formation of SiH₃(NH₂) and SiF(OH)(NH₂)₂ from SiF(NH₂)₂(NHSiH₃) and H₂O in aqueous solution, 1 molar in pure water, molecules treated as undissociated, explicit solvent omitted / LC-ωPBE-D3(BJ)/SMD//B3LYP-D4 (remark: checked against only a few measurements) / Gibbs energy of reaction at 25 °C: -35.8 kJ/mol
formation of Si(NH₂)(SiH₃)₃ and H₂ from NH₃ and SiH(SiH₃)₃ in aqueous solution, 1 molar in pure water, molecules treated as undissociated, explicit solvent omitted / ωB97M-V/SMD//B3LYP-D4 (remark: checked against only a few measurements) / Gibbs energy of reaction at 25 °C: 0.7 kJ/mol / electronic energy of reaction: 4.8 kJ/mol
aqueous reaction HF + H8Si4 (SMILES [SiH2]1[SiH2][SiH2][SiH2]1) → SiH2F(SiH2SiH2SiH3), 1 molar in pure water, molecules treated as undissociated, explicit solvent omitted / r²SCAN-D4/SMD//B3LYP-D4 (remark: checked against only a few measurements; the continuum hydrates HF too weakly) / Gibbs energy of reaction at 25 °C: -124.6 kJ/mol
formation of Si(OH)₃(NH₂) and Si(OH)₄ from NH₃ and Si(OH)₃(OSi(OH)₃) in an aqueous medium, 1 molar in pure water, molecules treated as undissociated, explicit solvent omitted / PBE0-D3(BJ)/SMD//B3LYP-D4 (remark: checked against only a few measurements) / Gibbs energy of reaction at 25 °C: 42.4 kJ/mol
aqueous exchange reaction with reactants H₃PO₄ + Si(OH)₃(OGa(OH)₂(H₂O)) and products Si(OH)₃(OP(O)(OH)₂) + Ga(OH)₃(H₂O), 1 molar in pure water, molecules treated as undissociated, explicit solvent omitted / ωB97M-V/C-PCM//B3LYP-D4 (remark: checked against only a few measurements) / Gibbs energy of reaction at 25 °C: 22.1 kJ/mol
formation of H₂O and Si(OH)(SiH₃)₂(OSiH₃) from H₂O₂ and SiH(SiH₃)₂(OSiH₃) in aqueous solution, 1 molar in pure water, molecules treated as undissociated, explicit solvent omitted / ωB97M-V/SMD//B3LYP-D4 (remark: checked against only a few measurements) / Gibbs energy of reaction at 25 °C: -431.1 kJ/mol / electronic energy of reaction: -448.7 kJ/mol
formation of SnF₂(OH)₂ and Sn(OH)₄ from HF and Sn(OH)₃(OSnF(OH)₂) in an aqueous medium, 1 molar in pure water, molecules treated as undissociated, explicit solvent omitted / LC-ωPBE-D3(BJ)/SMD//B3LYP-D4 (remark: checked against only a few measurements; the continuum hydrates HF too weakly) / Gibbs energy of reaction at 25 °C: -27.4 kJ/mol
formation of AsH₂Br and InBr(OH)₂(H₂O) from Br₂ and In(OH)₂(AsH₂)(H₂O) in aqueous solution, 1 molar in pure water, molecules treated as undissociated, explicit solvent omitted / ωB97M-V/C-PCM//B3LYP-D4 (remark: checked against only a few measurements) / Gibbs energy of reaction at 25 °C: -198.2 kJ/mol